DFT results

Neutral antisite P on the Al sublattice (site 2 of 6) in Al6P4AsSb (space group Cm, monoclinic) (36-atom cell, μi = μi(pure element)) was studied in SevenNet-l3i5 (machine-learned potential), where its ΔEf equals 2.4 eV. Within PBE, the (11-20) MgZn2S3 surface (space group R3m, rhombohedral) (7.7 Å thick) is found to have a calculated lowest direct band-gap energy E_dir of 2.892 eV. Within PBE, double perovskite barium magnesium tungstate (space group Fm-3m, cubic) is found to have a G_Hill of 72.89 GPa, a Hill-averaged Young's modulus of 182.3 GPa, an elastic constant C11 of 192.4 GPa, an elastic constant C12 of 86.33 GPa and an elastic constant C44 of 90.20 GPa. Within LDA, a nanosheet of 3R-tungsten disulphide (space group R3m, rhombohedral) (2-layer slab) (remark: doubtful) is found to have a CBM depth below vacuum of 4.2 eV.